Q: What does transition-state theory on r2SCAN+rVV10 give for the reaction [C2H5S]* + Ru(tmm)(CO)3 → [C2H5S]Ru(tmm)(CO)2* + CO (Ru(tmm)(CO)3 = tricarbonyl(trimethylenemethane)ruthenium) at a full inhibitor layer of diethyl sulfide (bound by Et2S → C2H5S* + C2H5*; 2.2 per nm²) on TiN (100), bare (supercell area 1.78 nm², p_gas = 10 Pa) (remark: not checked against measurements; other bonds change too; the separated products may be too high; with estimated vibrations)?
A: The Arrhenius activation energy of desorption of the gaseous product (250 °C) is 0.39 eV, the log10 of the prefactor of desorption of the gaseous product in s⁻¹ (250 °C) is 15.8 and the log10 of the rate constant of desorption of the gaseous product in s⁻¹ (250 °C) is 12.0.

Q: What does transition-state theory on HSE06-D3(BJ)//r2SCAN+rVV10 give for the reaction Hf(NMe2)4 → HfC8H24N4(H)* (in which the surface's O-H bond parts, with what it took from the surface in brackets; Hf(NMe2)4 = tetrakis(dimethylamido)hafnium) at a full inhibitor layer of p-toluidine (bound by toluidine + OH* → C7H8N* + H2O; 4.2 per nm²), less one molecule per cell, on amorphous HfO₂ with 6.7 OH/nm² (supercell area 1.19 nm², p_gas = 10 Pa) (remark: not checked against measurements; one patch of a glass that a learned potential made; the product can fall back, so it assumes a further step that takes 1 s; with estimated vibrations)?
A: The log10 of the net rate per site in s⁻¹, ignoring competing reactions (150 °C) is -14.1, the log10 of the net rate per site in s⁻¹, ignoring competing reactions (250 °C) is -15.4 and the log10 of the net rate per site in s⁻¹, ignoring competing reactions (350 °C) is -16.2.

Q: What does ωB97M-V//r2SCAN+rVV10 give for the reaction O-H* + Ru(tmm)(CO)3 → O-Ru(CO)3(tmm·H)* (Ru(tmm)(CO)3 = tricarbonyl(trimethylenemethane)ruthenium) at a full inhibitor layer of 1,3-diisopropylimidazol-2-ylidene (bound by IiPr + H* → C9H17N2*; 0.7 per nm²) on SiOCH model surface of methylated a-SiO₂ (2.8 Si-CH₃/nm², 1.4 OH/nm²) (lateral cell area: 1.45 nm²) (remark: not checked against measurements; one patch of a glass that a learned potential made; the slab may have a lower form)?
A: The transition-state energy (relative to the separated reactants) is 2.25 eV, the activation barrier (from the adsorbed state) is 2.85 eV, the shift of the transition-state energy by the inhibitor (inhibited less uninhibited surface, each at its best site) is 1.62 eV and the reaction energy (from the separated reactants to the adsorbed products) is 0.92 eV.

Q: What does transition-state theory on optB88-vdW//r2SCAN+rVV10 give for the reaction SiC4H11* → C4H9* + SiH* + H* at a full inhibitor layer of butylsilane (bound by SiH3(nBu) → SiC4H11* + ½ H2; 6.1 per nm²) on bare Cu(111) slab (lateral cell area: 1.48 nm²) (remark: r2SCAN+rVV10 missed its lab check on layers' densities and losses; a higher saddle may lie on the way; a surface atom is also pulled from its site; other bonds change too; the products may lie far above their lowest places; with estimated vibrations)?
A: The log10 of the reverse rate constant in s⁻¹ (250 °C) is 8.9.